DFT results

rev-vdW-DF2//r2SCAN+rVV10 gives the etch step (*O)2SiF2 + HF(g) + H2O(g) → (*O)SiF3 + *OH + H2O(g) (HF breaking the Si-O back bond, with H2O as the proton's relay; once the site has reacted with 1 HF) on α-cristobalite SiO₂(101) with 4.9 NH₂ per nm² (periodic slab with a lateral area of 1.63 nm²) (remark: not checked against measurements; the surface is metastable, as it has a lower form) a coadsorption energy E_coads of both reactant molecules (negative = bound) of -1.27 eV, a relative energy of the separated products (separated reactants = 0) of -0.19 eV, a net energy change from separated reactants to separated products at the best site located of -0.44 eV and a ΔE (separated reactants → adsorbed products) of -0.79 eV.